Computed values

[PBE] B3Al2P5 (Cm): a-axis lattice constant = 5.990 angstrom, lattice constant b = 3.459 angstrom, c-axis length = 14.78 angstrom
[PBEsol] GeSi2N4 (P21/m), antimony-for-silicon substitution (site 1 of 2), 12.5% Sb: a-axis lattice constant = 7.891 angstrom, lattice constant b = 3.046 angstrom, c-axis length = 7.856 angstrom, mean dopant–neighbour distance over the 4 closest atoms = 2.019 angstrom
[PBE] FePt2Ni (C2/m): a-axis lattice constant = 5.466 angstrom, lattice constant b = 5.466 angstrom, c-axis length = 3.681 angstrom, mass density = 15.24 g/cm^3, average nearest-neighbor distance = 2.668 angstrom, avg. distance from Ni to its 12 NNs = 2.690 angstrom [experiment: FePt2Ni (ferronickelplatinum, P4/mmm): density 15.39 g/cm³ (calculated from X-ray cell)]
[PBE+D3(BJ)] HgO (P3221), nitrogen-for-oxygen substitution, under -0.75% of biaxial strain in the (0001) plane, 1 in 12: a-axis lattice constant = 3.622 angstrom, c-axis length = 8.857 angstrom, mean dopant–neighbour distance over the 2 closest atoms = 2.078 angstrom, relative change in volume per atom = -0.092 %
[r²SCAN] TiTaAl6 (P4/mmm), hafnium-for-tantalum substitution, 1 in 4: a-axis lattice constant = 3.835 angstrom, c-axis length = 8.591 angstrom, mean dopant–neighbour distance over the 12 closest atoms = 2.850 angstrom, relative change in volume per atom = 1.052 %
[PBEsol] rock-salt BaO (Fm-3m): a-axis lattice constant = 5.489 angstrom, mass density = 6.158 g/cm^3, average nearest-neighbor distance = 2.745 angstrom, avg. distance from O to its 6 NNs = 2.745 angstrom [experiment: a = 5.539 Å (NaCl type, 298 K), density 5.992 g/cm³]
[PBEsol] ordered Cd0.75Hg0.25Te (Cm): a-axis lattice constant = 17.05 angstrom, lattice constant b = 4.601 angstrom, c-axis length = 7.953 angstrom, mass density = 6.311 g/cm^3, average nearest-neighbor distance = 2.816 angstrom, β angle of the conventional unit cell = 117.8 °
[PBE] Co2Si-type Ni2Ge: a-axis lattice constant = 5.158 angstrom, lattice constant b = 3.839 angstrom, c-axis length = 7.274 angstrom
[PBEsol] B20 NiSi, platinum-for-nickel substitution, 1 in 16: a-axis lattice constant = 4.498 angstrom, mean dopant–neighbour distance over the 7 closest atoms = 2.498 angstrom, relative change in volume per atom = 1.941 %
[PBEsol] ScCo2Si2 (I4/mmm), Ni substituting for Co, 1 in 10: a-axis lattice constant = 3.725 angstrom, c-axis length = 9.563 angstrom, mean dopant–neighbour distance over the 4 closest atoms = 2.249 angstrom, relative change in volume per atom = 0.108 %
[PBE+D3(BJ)] MoHfS4 (P-6m2): a-axis lattice constant = 3.324 angstrom, c-axis length = 12.02 angstrom
[PBE] Mg2Zn, (001)-oriented slab, about 10 Å thick ({0001} on the underlying hexagonal axes): a-axis lattice constant = 5.186 angstrom, lattice constant b = 5.186 angstrom, average nearest-neighbor distance = 2.928 angstrom, distance between the outermost atomic planes = 7.705 angstrom